Simulation summary

When Ba2LaFe3O8 (barium lanthanum iron oxide) (space group P4/mmm) is calculated with r²SCAN+U, the electron band mass is 2.50 mₑ. When La12SnGe4S28 (space group P1) is calculated with r²SCAN, the energy above the ground-state hull is 0.0 meV per atom, the atomization energy per atom is 5.17 eV atom⁻¹, the density is 4.49 g/cc and the formation enthalpy with spin-orbit coupling is -1.868 eV atom⁻¹. We ran r²SCAN+rVV10 on Ca3NBr3 (space group P21/m) and found that its electron density-of-states effective mass is 1.2 mₑ, its NC (300 K) is 3.2e+19 per cm³, its CB1–CB2 separation is 0.00 eV, its hole eff. mass is 25 mₑ, its mdh* is 21 mₑ and its effective DOS Nv (T = 300 K) is 2.5e+21 per cm³. We ran r²SCAN+U+rVV10 on RbAgMoCl6 (rubidium silver molybdenum chloride) (space group P312) and found that its net magnetization is 0.086 T.